Simulation summary

Crystal; Symmetry; Theory; Debye mean of the sound speeds [km/s]; Highest sound speed in any direction [km/s]; Lowest sound speed in any direction [km/s]; Acoustic impedance of a polycrystal [MRayl]; Least lattice thermal conductivity at 300 K by Cahill's model [W/(m K)]
Mg2ZnTe3; Cc, No. 9; r2SCAN+rVV10; 2.13; 4.08; 1.49; 16.7; 0.41
RuSi4P4; P1; r2SCAN; 5.57; 9.25; 4.24; 30.8; 1.22
CaMnF6; R-3, No. 148; r2SCAN+U; 2.25; 5.23; 1.43; 11.1; 0.75
Ba2AlV2F11; P32, No. 145; r2SCAN+U; 2.49; 4.95; 1.86; 20.1; 0.79
Al3O3(PO4); R3m, No. 160; r2SCAN; 5.97; 10.19; 5.02; 32.5; 1.60
K2NiF4-type dibarium stannate; -; r2SCAN; 3.24; 5.47; 2.57; 34.9; 0.86
AgGaTe2; I-42d; r2SCAN+rVV10; 1.90; 3.70; 1.32; 20.8; 0.38
YIn(BO3)2; R-3, No. 148; r2SCAN; 4.11; 8.18; 3.10; 34.5; 1.29
chalcopyrite copper aluminum sulfide; -; r2SCAN+D3; 3.63; 6.77; 2.57; 22.5; 0.91
calcia; -; r2SCAN+rVV10; 5.49; 8.43; 4.82; 28.1; 1.34
GaGeO3; P-31m, No. 162; r2SCAN; 3.86; 7.59; 2.68; 33.5; 1.17